According to r²SCAN+rVV10, PdSe (palladium selenide) in R-3m, no. 166 has a modulus of rigidity (G) of 18 GPa and a modulus of elasticity of 51 GPa.
At the r²SCAN+rVV10 level, Ti3NbPb2C2 (titanium niobium lead carbide) in P3m1, no. 156 shows a modulus of rigidity (G) of 73 GPa and a modulus of elasticity of 185 GPa.
At the r²SCAN+rVV10 level, YPtSb in F-43m shows a modulus of rigidity (G) of 54 GPa and a modulus of elasticity of 140 GPa.
At the r2SCAN level, Ni5Pd intermetallic in Cmmm, no. 65 shows a modulus of rigidity (G) of 92 GPa and a modulus of elasticity of 240 GPa.
According to r²SCAN+rVV10, Y2GaSi (yttrium gallium silicide) in P2_1/m, no. 11 has a modulus of rigidity (G) of 63 GPa and a modulus of elasticity of 151 GPa.
According to r2SCAN, NaTa2C3 (sodium tantalum carbide) in P-3m1, no. 164 has a modulus of rigidity (G) of 87 GPa and a modulus of elasticity of 218 GPa.
According to r2SCAN, MgTa2O4 (magnesium tantalum oxide) in Pnnm, no. 58 has a modulus of rigidity (G) of 131 GPa and a modulus of elasticity of 320 GPa.
At the r2SCAN level, Ca3Al2P4 (calcium aluminum phosphide) in C2/c, no. 15 shows a modulus of rigidity (G) of 39 GPa and a modulus of elasticity of 98 GPa.